First-principles data

Formula & Functional & Remark & Result \\
\hline
CdTe (111)A with a PbI$_{2}$ (0001) [4H polytype] overlayer, fit 2 & r2SCAN+rVV10 with HSE06 band edges & - & valence-band edge of PbI$_{2}$ above that of CdTe -1.81 eV; conduction-band edge of PbI$_{2}$ above that of CdTe -0.905 eV \\
Fm-3m BaTe(100) on Pm-3m Ca3SnO(100) & r2SCAN+rVV10 with HSE06 band edges & - & valence-band edge of BaTe above that of Ca$_{3}$SnO -2.39 eV; conduction-band edge of BaTe above that of Ca$_{3}$SnO -0.586 eV \\
Bi$_{2}$MoO$_{6}$ (120) with a CsICl$_{2}$ (01$\bar{1}$2) overlayer & r2SCAN+rVV10 with HSE06 band edges & - & valence-band edge of CsICl$_{2}$ above that of Bi$_{2}$MoO$_{6}$ 0.542 eV; conduction-band edge of CsICl$_{2}$ above that of Bi$_{2}$MoO$_{6}$ 0.703 eV \\
P2/c InTaO4(010) on Pnma Sr2Ge(100) & r2SCAN+rVV10 with HSE06 band edges & - & valence-band edge of InTaO$_{4}$ above that of Sr$_{2}$Ge -3.82 eV; conduction-band edge of InTaO$_{4}$ above that of Sr$_{2}$Ge 0.757 eV \\
MoSe$_{2}$ (0001) with a CuAlSe$_{2}$ (101) overlayer & r2SCAN+rVV10 with HSE06 band edges & - & valence-band edge of CuAlSe$_{2}$ above that of MoSe$_{2}$ -0.306 eV; conduction-band edge of CuAlSe$_{2}$ above that of MoSe$_{2}$ 0.602 eV \\
I41/amd BaCu2O2(001) on Cmc21 BaMgF4(010) & r2SCAN+rVV10 with HSE06 band edges & - & valence-band edge of BaCu$_{2}$O$_{2}$ above that of BaMgF$_{4}$ 5.18 eV; conduction-band edge of BaCu$_{2}$O$_{2}$ above that of BaMgF$_{4}$ -1.70 eV \\
ε-GaSe (0001) with a Bi$_{2}$O$_{2}$Se (101) overlayer & r2SCAN+rVV10 with HSE06 band edges & - & valence-band edge of Bi$_{2}$O$_{2}$Se above that of GaSe 0.668 eV; conduction-band edge of Bi$_{2}$O$_{2}$Se above that of GaSe -0.164 eV \\
P21/c NdPO4(001) on F-43m ErNiSb(110) & r2SCAN+rVV10 with HSE06 band edges & 4f levels left out & valence-band edge of NdPO$_{4}$ above that of ErNiSb -4.85 eV; conduction-band edge of NdPO$_{4}$ above that of ErNiSb 2.27 eV \\
TiO$_{2}$ (101) (I4$_{1}$/amd) with a cubic ZnS (110) overlayer & r2SCAN+rVV10 with HSE06 band edges & - & valence-band edge of ZnS above that of TiO$_{2}$ 2.08 eV; conduction-band edge of ZnS above that of TiO$_{2}$ 1.89 eV \\
Rb$_{2}$SnCl$_{6}$ (110) with a HfSe$_{3}$ (10$\bar{1}$) overlayer & r2SCAN+rVV10 with HSE06 band edges & - & valence-band edge of HfSe$_{3}$ above that of Rb$_{2}$SnCl$_{6}$ 3.38 eV; conduction-band edge of HfSe$_{3}$ above that of Rb$_{2}$SnCl$_{6}$ 0.432 eV \\
SiO$_{2}$ (101) (P4$_{1}$2$_{1}$2) with a TiS$_{2}$ (0001) overlayer & r2SCAN+rVV10 with HSE06 band edges & - & valence-band edge of TiS$_{2}$ above that of SiO$_{2}$ 4.58 eV; conduction-band edge of TiS$_{2}$ above that of SiO$_{2}$ -2.36 eV \\
GeS (001) with a CuGaS$_{2}$ (110) overlayer & r2SCAN+rVV10 with HSE06 band edges & - & valence-band edge of CuGaS$_{2}$ above that of GeS -0.155 eV; conduction-band edge of CuGaS$_{2}$ above that of GeS 0.340 eV \\